Simulation summary

BaGa5 [P6/mmm]
functional: r2SCAN+D3(BJ)
remark: doubtful: it includes the strain energy of another functional's geometry
E_f: -0.3 eV atom⁻¹

NiCo2Si6(100) [I4/mmm], thickness t = 7.5 Å
functional: GGA-PBEsol
work function: 5.1 eV

TaN, (10-10) film, about 7 Å thick, with Nb for the outermost Ta
functional: LDA
work function: 4.3 eV

Hf2MgO5(001) [Cmcm], thickness t = 10.4 Å
functional: GGA-PBE
VBM depth below vacuum: 5.4 eV